Computed values

Cd6SSe2Te3 (C2/m) | DFT (LDA) | formation energy: -0.35 eV/atom